Computed values

MgZrTeO6 (space group #149), under biaxial strain of +1% in the (11-20) plane
functional: DFT (PBEsol)
strain-induced change in total energy: 1.271 meV/atom
mean in-plane stress σ∥ (positive = tensile): 1.645 GPa